Computed values

With transition-state theory on r2SCAN+rVV10, we obtain for the reaction Si-N + HBr → Si-Br + H-N of one molecule with one Si-N bond in amorphous SiOCN with 11% H (modelled as Si40O40N18C10H14) (at one 1.74 Å bond picked as typical, with the attacked Si bonded to 3 O and 1 N, and the leaving N to 1 H and 2 Si at angles of 107° and 139° to the bond) (remark: not checked against measurements; the glass is a bond-switching model; may be several orders of magnitude too high; the attacked bond doesn't fully break; no tunnelling or back reaction) an intrinsic rate constant at 25 °C with the molecule in place at the bond (log10 of the value in s⁻¹) of -25.3 and a log10(r/s⁻¹) for the per-bond rate r at 25 °C and an equilibrium gas pressure of 1 bar of -25.6.
Calculations on the reaction of the OH⁻ anion with YCl2(H2O)–OY(OH)2(H2O) (model compound for Y2O3) that cleaves the Y–O linkage in water (3 more waters included explicitly, 1 mol dm⁻³ etchant, proceeds by hydrolysis) with ωB97M-V/SMD//B3LYP-D4 (remark: this method missed its lab check; includes the metal's uptake of water; the metal may hold too few waters; forms with a further bridge, which can be much lower, were left out) yield a G(reactant complex) − G(separated reactants) at 25 °C of -117.5 kJ/mol, a ΔG(separated reactants → TS) at 25 °C for Y–O rupture of -69.4 kJ/mol and a relative Gibbs energy of the post-reaction complex (25 °C, separated reactants as zero) of -92.5 kJ/mol.
Calculations on an O atom (bonded to 2 In and 2 Zn; to 2 In and 1 Zn without the defect; 3.79 Å from the defect) at an O vacancy with one H 3.7 Å away (charge -1; as H on metal; the missing O was bonded to 4 Zn; the metals nearest to the vacant site are Zn at 1.3 Å, Zn at 1.7 Å, Zn at 1.7 Å, Zn at 2.8 Å and In at 3.3 Å) in amorphous In-Zn oxide (In:Zn = 1:3) with r²SCAN (remark: not checked against measurements; a learned potential made the glass; it may ionize in a larger cell; metals trap two of the electrons, and in HSE06 such forms are almost never as stable as charge +1; includes a lasting rearrangement of the glass; without the cell's charged background, about 0.2 eV higher per unit of positive charge; with the core hole its sign may differ) yield an initial-state O 1s core-level shift (CLS) from the mean O binding energy in the defect-free film of -0.30 eV and an initial-state O 1s core-level binding energy shift relative to the same atom in the defect-free structure of -0.07 eV.
With r²SCAN, we obtain for one additional Ir atom in an H-free amorphous SiOC network with 9% C (in charge state +1, EF = (E_VBM + E_CBM)/2, averaged over the most favourable site per cell) (remark: not checked against measurements; the glass is a bond-switching model) a solution energy with respect to elemental bulk Ir of 3.77 eV and an E_sol (ref. free Ir atom) of -3.33 eV.
With HSE06 on r2SCAN geometries, we obtain for an In atom (bonded to 5 O; 3.13 Å from the defect) at interstitial H (charge +1; as a hydroxyl; nearest metals In at 2.5 Å, In at 2.5 Å, In at 2.6 Å, In at 3.1 Å and Ga at 3.3 Å) in amorphous 3:2:1 indium-gallium-zinc oxide (remark: such values missed their lab check, which had only other elements; a learned potential made the glass) an indium-115 quadrupolar coupling C_Q of -134 MHz.
With RPBE//rev-vdW-DF2, we obtain for the reaction Ru(CH3C(O)CHC(CH2)O)(acac)(CO)2* → Ru(acac)(CO)2* + CH3C(O)CHC(CH2)O* on Al/Ru-terminated RuAl(110) (acac: acetylacetonate) (remark: this method puts whole depositions too far uphill) a surface reaction energy ΔE, each adsorbate in its own cell of -1.09 eV.
With HSE06-D3(BJ)//r2SCAN+rVV10 with a ωB97M-V cluster correction, we obtain for the etch step H(g) → H (on its neighbour Si), with the surface's Si-Si parted (the first reaction of H• near the Si-Si back bond of (*GeCl)(*Si)2SiCl) on Si0.5Ge0.5(100)-(2×1) slab with every dimer atom bonded to a single Cl (near the site: one Si atom starts bonded to Si at 2.36, Si at 2.36, Si at 2.39, Ge at 2.41 Å, 1.22 nm² cell) (remark: not checked against measurements; one random arrangement of the alloy) a reactant adsorption energy before reaction (negative means binding) of -0.01 eV and a reaction energy relative to the separated reactants of -0.96 eV.
With HISS, we obtain for a pair made of a sulfur atom occupying a nitrogen lattice site and an interstitial hydrogen atom in gallium nitride (GaN) (total magnetic moment 1 μB for q = +1 and 0 μB for q = 0, metastable configuration at q = +1) (remark: one charge is never the lowest (negative U); the pair isn't bound at some charges; such values missed their lab check) a FWHM at 0 K of the luminescence from electron capture by a centre of charge +1 of 0.62 eV and a luminescence band width at 0 K for capture of a hole by the defect with charge 0 of 0.47 eV.
Calculations on the reaction O-AlMe2* + MeOH → O-AlMe(OMe)* + CH4 (co-reactant's ligand exchange; following O-H* + AlMe3 → O-AlMe2* + CH4; the grafted Al is bonded to one O and one OH of the surface) on α-cristobalite SiO2(101) slab with 4.9 single Si–OH groups per square nanometer of surface (cell area 1.63 nm²) with HSE06-D3(BJ)//r2SCAN+rVV10 with a ωB97M-V cluster correction (remark: not checked against measurements) yield an E_ads before reaction (negative = bound) of -0.93 eV, a reaction energy from separated reactants to separated products of -1.01 eV, a reaction energy ΔEr before product desorption, referenced to the separated reactants of -1.30 eV and a gaseous product desorption energy of 0.30 eV.
With harmonic transition-state theory on r2SCAN+rVV10//rev-vdW-DF2, we obtain for Ir(CH2CHCH2)(CO)3* → Ir(CH2CHCH)(CO)3* + H* on Ir(211) precovered with 2.2 CH2CHCH2/nm² (supercell area of 1.82 nm²) (remark: the same calculation in rev-vdW-DF2 missed its lab check on clean surfaces' barriers; it may split as it lands; may be too fast, as any rise to the separated fragments isn't counted) a log₁₀ of the forward rate constant kf (s⁻¹) at 200 °C of 8.3, a log₁₀ of the forward rate constant kf (s⁻¹) at 300 °C of 9.1 and a log₁₀ of the forward rate constant kf (s⁻¹) at 400 °C of 9.6.
Calculations on substitutional Pd at a lattice site 4.0 Å below the ferromagnetic Ni(111) surface with rev-vdW-DF2 yield a z(Pd) − z(top atoms of clean surface) of -3.97 angstrom, a shift of Pd from its lattice site of 0.04 angstrom, a closest palladium–nickel contact distance of 2.51 angstrom, a net Bader charge of Pd of -0.31 e, a change in the slab's total magnetization of -0.2 Bohr magnetons and a maximum host-atom displacement of 0.10 angstrom.
Calculations on Mn on C's site in C (space group Fd-3m) (charge 0, spin 1/2, about D2d symmetry, nucleus: C with 3 C at 1.51 Å and 1 Mn at 1.76 Å, 1.76 Å from the atom with the most spin, mean of 4 alike) with DD-PBE0 on HSE06 geometries yield an A_iso(¹³C) of -21.4 MHz, a ¹³C anisotropic hyperfine parameter b (A∥ = a + 2b) of -1.12 MHz and a spin density integrated over the atom's Voronoi cell of -0.025 electrons.
With RPBE//r2SCAN+rVV10, we obtain for the etch step *NH2 + *NH → *N + NH3(g) (NH3 forming from NH2 and a neighbouring NH; once the site has reacted with 3 HF) on bare (100) facet of ZrN (1.36 nm² supercell) (remark: not checked against measurements; a higher saddle may lie on the way; its electronic state is in doubt; the initial surface may have a lower form; the saddle covers only a later part of the step; the saddle covers only part of the step) a backward barrier from the adsorbed product state of 1.37 eV.
Calculations on a palladium atom occupying a magnesium lattice site in magnesium oxide (MgO) (neutral defect with 2 unpaired electrons) with r2SCAN + T-matrix and Boltzmann transport (remark: this method missed its lab check; leaves out scattering by the defect's spin or reorientation) yield a defect concentration at which κ_latt(300 K) is 10% below its defect-free value of 2.7e+19 per cm³ and a defect concentration at which κ_latt(300 K) is 50% below its defect-free value of 4.7e+20 per cm³.
With PBE0-D3(BJ)/SMD//B3LYP-D4, we obtain for the aqueous cleavage of the Si-O bond of Si(OSiH3)2(O⁻)-OSiH3 (a cluster model of SiO2 in an alkali) by acid hydrolysis with H3O⁺ (3 additional explicit water molecules, 1 M etchant, associative mechanism) (remark: this method missed its lab check; the change with temperature is unreliable) a log10 of the pseudo-first-order Eyring rate constant per bond in s⁻¹ at 80 °C and 1 mol/L etchant of 2.4 and a log10 of the pseudo-first-order Eyring rate constant per bond in s⁻¹ at 160 °C and 1 mol/L etchant of 4.0.
Calculations on one Ne atom in Al2SiO5 glass (at one cell's bottleneck, in a ring of 3 Al, 3 Si and 6 O atoms, centred 1.69 Å from the nearest atom of the undisturbed glass, closest contact Ne to O 2.36 Å) with r2SCAN+rVV10 (remark: not checked against measurements; a learned potential made the glass) yield a permeation energy barrier ΔE_perm (top of the easiest pathway through the glass, with the free gas as zero) of 1.11 eV, an overall diffusion barrier along the optimal minimum-energy path (MEP) through the glass, referenced to the lowest-energy site of 1.17 eV and a permeation-barrier zero-point correction ΔE_ZPE of 0.04 eV.